- B2 Gd1 Os1 (Pnma): r²SCAN Gd spin moment magnitude (with SOC) 6.94 Bohr magnetons, net spin magnetic moment including spin–orbit interaction 6.86 μB per formula unit
- Ca2 Fe2 Li1 N3 (C2/c): r²SCAN E<sub>f</sub> -0.76 eV/atom
- Cu1 Ga2 S4 (P-42m): r²SCAN Cu 3d contribution to N(E<sub>F</sub>) in states per eV per Cu atom 0.94, Ga 4s contribution to N(E<sub>F</sub>) in states per eV per Ga atom 0.005, Ga 4p contribution to N(E<sub>F</sub>) in states per eV per Ga atom 0.020, S 3p contribution to N(E<sub>F</sub>) in states per eV per S atom 0.54
- Hf2 La1 Ni9 (R-3m): r²SCAN resistivity × MFP, worst axis 18.3 ×10⁻¹⁶ Ω m², current spin polarisation P -3 %
- Al3 Mg1 Y4 (P4/mmm): r²SCAN reflectance at 450 nm 57 %, reflectance at 550 nm 59 %, reflectance at 633 nm 61 %, reflectance at 650 nm 61 %
- Ge2 Mn2 Yb1 (I4/mmm): r²SCAN intraband plasma frequency 1.69 eV, √⟨v_F²⟩ 2.10 ×10⁵ m/s, figure of merit ρ<sub>0λ</sub> 37.8 ×10⁻¹⁶ Ω m², ħω_p,min 1.59 eV, maximum plasma frequency 1.74 eV, ρλ along the most favorable axis 35.8 ×10⁻¹⁶ Ω m²
- Hf2GeN (P63/mmc): r²SCAN reflectance at 450 nm 54 %, reflectance at 550 nm 53 %, reflectance at 633 nm 55 %, reflectance at 650 nm 56 %
- Mn12 N5 (P-31m): r²SCAN K<sub>0</sub> 96 GPa
- alluaudite-type NaFe<sub>3</sub>(PO<sub>4</sub>)<sub>3</sub>: r²SCAN+U m<sub>e</sub>*[010] 9.2 mₑ, c-axis electron effective mass 33 mₑ
- Bi1 Pu1 Rh1 (Pnma): r²SCAN calculated E<sub>g</sub> 0.00 eV
- Ga1 Ta1 Zr1 (Ima2): r²SCAN density of states at the Fermi level 0.41 per eV per atom
- Ca1 O9 P2 W2 (Pnma): r²SCAN+U mean Bader basin volume V<sub>Bader</sub> of Ca 12.5 Å^3, mean Bader basin volume V<sub>Bader</sub> of W 14.8 Å^3, mean Bader basin volume V<sub>Bader</sub> of P 2.8 Å^3, mean Bader basin volume V<sub>Bader</sub> of O 14.6 Å^3